First-principles data

Formula; Symmetry; Theory; Result
CeS2; P21/c; DFT-r2SCAN; "average QTAIM charge of Ce 1.88 e; average QTAIM charge of S -0.94 e"
MgIr2Al2; #127; DFT-r2SCAN; "average QTAIM charge of Mg 1.61 e; average QTAIM charge of Ir -2.88 e; average QTAIM charge of Al 2.08 e"
KTl2In3Cl6; C2/m; r2SCAN+rVV10; "average QTAIM charge of K 0.85 e; average QTAIM charge of Tl 0.72 e; average QTAIM charge of In 0.78 e; average QTAIM charge of Cl -0.77 e"
CaMgAg2; #166; DFT-r2SCAN; "average QTAIM charge of Ca 1.38 e; average QTAIM charge of Mg 1.38 e; average QTAIM charge of Ag -1.38 e"
Sr2In3Ga; #8; DFT-r2SCAN; "average QTAIM charge of Sr 1.32 e; average QTAIM charge of In -0.65 e; average QTAIM charge of Ga -0.69 e"
CsLiSeO4; P31c; DFT-r2SCAN; "average QTAIM charge of Cs 0.90 e; average QTAIM charge of Li 0.91 e; average QTAIM charge of Se 2.99 e; average QTAIM charge of O -1.20 e"
Ca3Zn2Ga9; #71; DFT-r2SCAN; "average QTAIM charge of Ca 1.35 e; average QTAIM charge of Zn -0.13 e; average QTAIM charge of Ga -0.42 e"
EuHBr; P4/nmm; DFT-r2SCAN; "average QTAIM charge of Eu 1.49 e; average QTAIM charge of H -0.70 e; average QTAIM charge of Br -0.78 e"
YCu2Te3; #12; r2SCAN+rVV10; "average QTAIM charge of Y 1.76 e; average QTAIM charge of Cu 0.14 e; average QTAIM charge of Te -0.68 e"
In5Sn2; C2/m; DFT-r2SCAN; "average QTAIM charge of In 0.06 e; average QTAIM charge of Sn -0.16 e"
NaEu2Se3; #71; r2SCAN+rVV10; "average QTAIM charge of Na 0.86 e; average QTAIM charge of Eu 1.63 e; average QTAIM charge of Se -1.37 e"
Sc2ZnIn; #123; DFT-r2SCAN; "average QTAIM charge of Sc 1.39 e; average QTAIM charge of Zn -1.23 e; average QTAIM charge of In -1.55 e"
Y2S; #164; r2SCAN+rVV10; "average QTAIM charge of Y 0.93 e; average QTAIM charge of S -1.81 e"
Rb2LiInAs2; Ibam; r2SCAN+rVV10; "average QTAIM charge of Rb 0.73 e; average QTAIM charge of Li 0.87 e; average QTAIM charge of In 0.65 e; average QTAIM charge of As -1.49 e"
RhPt2Zn3; P4/mmm; DFT-r2SCAN; "average QTAIM charge of Rh -0.48 e; average QTAIM charge of Pt -0.67 e; average QTAIM charge of Zn 0.61 e"
Li3Mg2IrO6; #12; DFT-r2SCAN; "average QTAIM charge of Li 0.91 e; average QTAIM charge of Mg 1.74 e; average QTAIM charge of Ir 1.94 e; average QTAIM charge of O -1.36 e"
hcp iridium; #194; DFT-r2SCAN; average QTAIM charge of Ir 0.00 e
NaCu2CoF6; #1; r2SCAN+U; "average QTAIM charge of Na 0.90 e; average QTAIM charge of Cu 1.12 e; average QTAIM charge of Co 1.54 e; average QTAIM charge of F -0.78 e"
C10H6Ag2N10O6; C2/c; r2SCAN+rVV10; "average QTAIM charge of Ag 0.73 e; average QTAIM charge of C 0.67 e; average QTAIM charge of O -0.57 e; average QTAIM charge of N -0.57 e; average QTAIM charge of H 0.15 e"
Mo2FeNi; #123; DFT-r2SCAN; "average QTAIM charge of Mo 0.32 e; average QTAIM charge of Fe -0.06 e; average QTAIM charge of Ni -0.57 e"
Cs2NaLi3Sb2; #6; r2SCAN+rVV10; "average QTAIM charge of Cs 0.66 e; average QTAIM charge of Na 0.76 e; average QTAIM charge of Li 0.86 e; average QTAIM charge of Sb -2.33 e"
Tl2AgPSe4; #82; r2SCAN+rVV10; "average QTAIM charge of Tl 0.58 e; average QTAIM charge of Ag 0.32 e; average QTAIM charge of P 0.51 e; average QTAIM charge of Se -0.49 e"
Y8Co; P-62m; DFT-r2SCAN; "average QTAIM charge of Y 0.29 e; average QTAIM charge of Co -2.34 e"
Y6CN2S2; #12; DFT-r2SCAN; "average QTAIM charge of Y 1.67 e; average QTAIM charge of C -2.30 e; average QTAIM charge of N -2.03 e; average QTAIM charge of S -1.61 e"